Calculated properties

Compound	Space group	System	Theory	Remark	Calculated VBM–CBM gap [eV]
LiEuO2	Pnma	(100) surface, 11.3 Å film	HSE06	doubtful	2.81
Au4Ba3	-	slab model of the (010) surface, roughly 12 Å in thickness, outermost Au sites occupied by Cu	HSE06	-	0.00